Simulation summary

formula & symmetry & theory & formation energy [eV/atom] & measured \\
\hline
ZnCu$_2$Zr$_3$ & Fd-3m & r²SCAN & -0.16 & - \\
hexagonal Pt$_3$Zr & - & r²SCAN & -1.12 & formation enthalpy = -552 kJ/mol (298 K) \\
BaGeTeO$_6$ & P-6c2 & r²SCAN & -1.96 & - \\
NpPb$_2$Tl$_2$O$_6$ & C2/m & r2SCAN+U & -1.73 & - \\
Ni$_2$CaSiAs & I4mm & r²SCAN & -0.71 & - \\
PuSr$_2$RbO$_5$ & Immm & r2SCAN+U & -2.91 & - \\
ZnAg$_4$Cl$_6$ & Cc & r2SCAN+rVV10 & -0.84 & - \\
Fe$_4$YSi$_2$ & Pnnm & r²SCAN & -0.39 & - \\
Rb3AcU2O9 & P-3m1 & r²SCAN & -3.05 & - \\
CaNi3Ge2 & P6/mmm & r²SCAN & -0.44 & - \\
MgHoRbBr$_6$ & P-31c & r2SCAN+rVV10 & -1.96 & - \\
C13H12AlCl3N2 & No. 2 & r2SCAN+rVV10 & -0.29 & - \\
Cs$_2$PoCl$_6$ & Fm-3m & r2SCAN+rVV10 & -1.70 & - \\
AcCs$_2$IO$_6$ & R-3m & r²SCAN & -1.76 & - \\
RhMnAsO$_6$ & P-31c & r2SCAN+U & -1.39 & - \\
Hf$_4$EuLa$_3$O$_{14}$ & R-3m & r²SCAN & -3.77 & - \\
corundum-type thallium sesquioxide & - & r²SCAN & -0.76 & Tl2O3 (Ia-3): formation enthalpy = -390.37 kJ/mol (298 K) \\
Ru$_5$TaTi$_2$B$_2$ & P4/mbm & r²SCAN & -0.64 & - \\
GaZn$_4$Cu & I4/mcm & r²SCAN & 0.00 & - \\
Cs2PbHgO4 & C2 & r²SCAN & -1.08 & - \\
C$_{12}$H$_7$N$_2$O$_7$Pr & Cc & r2SCAN+rVV10 & -0.74 & - \\
SnPt$_3$Rh & Cmcm & r²SCAN & -0.25 & - \\
PaTh$_4$O$_{10}$ & I4/m & r²SCAN & -4.11 & - \\
TaCu$_2$KS$_4$ & Ama2 & r²SCAN & -1.01 & - \\
Al$_8$Ir$_2$Si & C2/m & r²SCAN & -0.49 & - \\
AuZr4N3 & P63/mmc & r²SCAN & -1.56 & - \\
AlSrGe$_3$ & I4mm & r²SCAN & -0.28 & - \\
Al$_7$Au$_3$Sm & R-3c & r²SCAN & -0.57 & - \\
Ga$_5$CrY & P4/mmm & r²SCAN & -0.34 & - \\
Eu$_3$WO$_9$B & P6$_3$ & r²SCAN & -2.94 & - \\
LiHgUCl6 & P312 & r2SCAN+rVV10 & -1.74 & - \\
Ga$_3$Rh$_2$Co & P4/mmm & r²SCAN & -0.55 & - \\